Calculated properties

At the DFT (r2SCAN) level, Li4SiO4 [I-42m] shows a volume of 9 Å³ per atom.

According to r2SCAN+rVV10, rhombohedral CoC₄N₃ [#167] has a formation energy of 0.6 eV per atom.

According to DFT (r2SCAN), Ca3La3Sb4 [P4/nmm] has a formation energy of -1.3 eV per atom.

At the DFT-PBE level, BaCrSe2 [Pnma] shows a net magnetic moment of 0.0 μB per atom.

At the DFT (r2SCAN) level, cubic KB₃H₃ [#225] shows a computed band gap of 5.3 eV.

At the DFT (r2SCAN) level, trigonal NaMgGaH₆ [#163] shows a volume of 11 Å³ per atom.

At the DFT-PBE level, cubic NdCd₂ [#227] shows a formation energy of -0.3 eV per atom.

According to DFT (r2SCAN), trigonal Ce₂SbH₃ [#164] has a density of 6.33 g/cm³, an energy above competing phases of 29 meV/atom and a cohesive energy of 3.79 eV/atom.